crystal	case	functional	remark	⁶⁷Zn quadrupole coupling constant (C_Q) [MHz]
low-density amorphous InGaZnO4 (5.53 g/cm³)	Zn atom (bonded to 4 O at 1.92 to 2.25 Å), non-defective cell, melt-quench realization 6	HSE06 on r2SCAN geometries	such values missed their lab check; a learned potential made the glass	29.8